Calculated properties

[DFT (PBEsol)] TiSiC2 [No. 25]: E_form = 0.3 eV atom⁻¹
[HSE06 hybrid DFT] Co3Sb [Pm-3m]: E_form = 0.4 eV atom⁻¹
[DFT (PBEsol)] SnCdTlKS4 [No. 23]: E_form = -0.7 eV atom⁻¹
[AM05] In2Cu3Sb [No. 123]: E_form = 0.2 eV atom⁻¹
[r2SCAN+rVV10] AlBNSb [No. 156]: E_form = -0.1 eV atom⁻¹
[DFT (PBEsol)] Ru4Hf3Ge4 [No. 71]: E_form = -0.6 eV atom⁻¹
[LAK] SnCdPb2Te4 [No. 66] (remark: doubtful: it includes the strain energy of another functional's geometry): E_form = -0.4 eV atom⁻¹
[PET-OMAD-S (machine-learned potential)] wurtzite-derived zinc silicon nitride: E_form = -0.9 eV atom⁻¹
[vdW-DF-cx] ordered In0.875Al0.125Sb [No. 25] (remark: doubtful: it includes the strain energy of another functional's geometry): E_form = 0.0 eV atom⁻¹
[DFT-LDA] C4Cl4S3 [No. 2] (remark: doubtful: it includes the strain energy of another functional's geometry): E_form = 0.0 eV atom⁻¹
[r2SCAN meta-GGA] RhIr3CaSr [No. 166], R-3m-type order, 75% pairs of dissimilar atoms: E_form = -0.4 eV atom⁻¹
[r2SCAN meta-GGA] Ru2DyBP [No. 63]: E_form = -0.8 eV atom⁻¹
[r2SCAN meta-GGA] Pb4SrTe2Se3 [No. 8]: E_form = -0.9 eV atom⁻¹
[DFT (PBEsol)] Ag2Al2GeO6 [C2/m]: E_form = -1.8 eV atom⁻¹
[HSE06 hybrid DFT] Cu2YAl [No. 225]: E_form = -0.4 eV atom⁻¹
[rev-vdW-DF2] ordered LiGaSe1.75Te0.25 [No. 156]: E_form = -0.5 eV atom⁻¹